DFT results

With band alignment in G0W0 (on r²SCAN's bands), we obtain for the (010) surface plane of In6Ba4O13 in Iba2, #45 (against: water) a conduction-band margin for H₂ generation at pH 7 from one-shot GW of -0.27 eV, an O₂/H₂O redox energy at pH 7 relative to the G0W0 quasiparticle VBM of 1.18 eV and a minimum band-edge margin for straddling the water redox potentials at neutral pH at the G₀W₀ level of -0.27 eV. Calculations on the (0001) surface plane of InGeO3 in P-31m, #162 with band alignment in G0W0 (on r²SCAN's bands) (remark: about 0.5 eV less on a face of like energy) yield a conduction-band margin for H₂ generation at pH 7 from one-shot GW of -0.08 eV and a G₀W₀ minimum band-edge margin for overall water splitting at neutral pH on the lowest-energy surface of -0.08 eV. With band alignment in G0W0 (on r²SCAN's bands), we obtain for the (100) surface plane of wakefieldite (VYO4) (against: water) a conduction-band margin for H₂ generation at pH 7 from one-shot GW of 0.24 eV, an O₂/H₂O redox energy at pH 7 relative to the G0W0 quasiparticle VBM of 3.74 eV and a minimum band-edge margin for straddling the water redox potentials at neutral pH at the G₀W₀ level of 0.24 eV. With band alignment in G0W0 (on r²SCAN's bands), we obtain for the (110) surface of zinc-blende GaAs in F-43m (against: water) a conduction-band margin for H₂ generation at pH 7 from one-shot GW of -0.25 eV, an O₂/H₂O redox energy at pH 7 relative to the G0W0 quasiparticle VBM of 0.46 eV and a minimum band-edge margin for straddling the water redox potentials at neutral pH at the G₀W₀ level of -0.25 eV.